Calculated properties

The ligand transfer O* + NbF5 → O-NbF4* + F*, which hands F to a top Al atom (originally bonded to 3 O) on clean a-Al2O3 (1.11 nm² slab cell) was studied in ωB97M-V//r2SCAN+rVV10 (remark: not checked against measurements; one patch of a glass that a learned potential made; the ligand ends on another atom), where its ΔE_rxn (separated reactants → product, most favourable site found) equals -3.62 eV.

Within rev-vdW-DF2, the CH3C(CH)CH2* → CH3C(CH)CH* + H* step on a θ-CuAl2(101) slab with mixed Al/Cu termination (remark: not checked against measurements; the surface itself rearranges) is found to have a reaction energy for separately adsorbed reactants and products of 0.31 eV.

Within rev-vdW-DF2, the reaction N2O* → NO* + N* on Ru(0001) precovered with 3.1 Me-amd per nm² (1.59 nm² cell, Me-amd: N,N'-dimethylacetamidinate) (remark: not checked against measurements; the layer rearranges into a higher form than its reference, and a lower one may exist) is found to have a reaction energy for separately adsorbed reactants and products of -2.29 eV.

the decomposition of surface-bound CH2NH to surface-bound CH2 and NH on aluminum-terminated Ni2Al3(10-11) was studied in r2SCAN+rVV10//rev-vdW-DF2 (remark: not checked against measurements), where its reaction energy for separately adsorbed reactants and products equals -0.91 eV.

Within rev-vdW-DF2, the reaction SiBrI2* → SiBrI* + I* on Mo/Si-terminated tetragonal MoSi2(110) (remark: not checked against measurements) is found to have a reaction energy for separately adsorbed reactants and products of -0.20 eV.

The etch step *NiCl + *Cl → NiCl2(g) (the Ni is an adatom, and takes Cl from the terrace) on Ni(111) with 1.2 Cl per nm² on its terrace (0.83 nm² cell) was studied in rev-vdW-DF2//r2SCAN+rVV10 (remark: not checked against measurements), where its reaction energy with the adsorbed products as the final state equals -0.15 eV.

Within r2SCAN+rVV10//rev-vdW-DF2, the reaction SiBr2I* → SiBrI* + Br* on Si-terminated ZrSi2(021) (axes c < a < b) (remark: not checked against measurements) is found to have a reaction energy for separately adsorbed reactants and products of -0.93 eV.

dissociation of adsorbed Si2H6 into 2 adsorbed SiH3 on the Si-terminated TaSi2(10-12) surface precovered with 11.8 Si per nm² (slab cell with a surface area of 1.53 nm²) was studied in optB88-vdW//rev-vdW-DF2 (remark: not checked against measurements), where its reaction energy for separately adsorbed reactants and products equals -1.26 eV.